First-principles data

[r²SCAN] gallium zinc oxide (amorphous, 2 Ga per 1 Zn), Ga atom (bonded to 4 O; 3.91 Å from the defect) at an O vacancy holding one H (charge +1; as H on metal; the missing O was bonded to 2 Ga and 2 Zn; nearest metals Zn at 1.9 Å, Ga at 1.9 Å, Zn at 2.4 Å, Ga at 2.4 Å and Zn at 3.4 Å) (remark: not checked against measurements; a learned potential made the glass; without the cell's charged background, about 0.2 eV higher per unit of positive charge; with the core hole its sign may differ): Ga 1s BE shift (initial state only) vs. mean Ga BE of the defect-free film = 0.85 eV, initial-state ΔBE(Ga 1s) vs. the same atom without the defect = 0.09 eV
[r²SCAN] a-InGaZnO (In:Ga:Zn = 1:4:1), Ga atom (bonded to 4 O; to 5 O without the defect; 2.05 Å from the defect) at an O vacancy (charge +2; the missing O was bonded to 2 Ga and 1 Zn; nearest metals Ga at 2.0 Å, Ga at 2.3 Å, Ga at 2.6 Å, Zn at 2.7 Å and In at 3.4 Å) (remark: not checked against measurements; a learned potential made the glass; includes a lasting rearrangement of the glass; without the cell's charged background, about 0.2 eV higher per unit of positive charge; with the core hole its sign may differ): Ga 1s BE shift (initial state only) vs. mean Ga BE of the defect-free film = 0.29 eV, initial-state ΔBE(Ga 1s) vs. the same atom without the defect = 0.51 eV
[r²SCAN] amorphous In-Ga oxide (In:Ga = 1:5), Ga atom (bonded to 4 O; 3.50 Å from the defect) at an O vacancy (charge +2; the missing O was bonded to 3 Ga; nearest metals Ga at 1.8 Å, Ga at 1.9 Å, Ga at 3.3 Å, Ga at 3.5 Å and Ga at 3.6 Å) (remark: not checked against measurements; a learned potential made the glass; includes a lasting rearrangement of the glass; without the cell's charged background, about 0.2 eV higher per unit of positive charge; with the core hole its sign may differ): Ga 1s BE shift (initial state only) vs. mean Ga BE of the defect-free film = 0.11 eV, initial-state ΔBE(Ga 1s) vs. the same atom without the defect = -0.14 eV
[r²SCAN] indium gallium oxide (amorphous, 1 In per 2 Ga), Ga atom (bonded to 4 O; 1.79 Å from the defect) at an O vacancy (charge +2; the missing O was bonded to 1 In and 3 Ga; nearest metals Ga at 1.8 Å, Ga at 2.3 Å, In at 2.8 Å, Ga at 3.2 Å and Ga at 3.5 Å) (remark: not checked against measurements; a learned potential made the glass; without the cell's charged background, about 0.2 eV higher per unit of positive charge; with the core hole its sign may differ): Ga 1s BE shift (initial state only) vs. mean Ga BE of the defect-free film = 0.32 eV, initial-state ΔBE(Ga 1s) vs. the same atom without the defect = -0.03 eV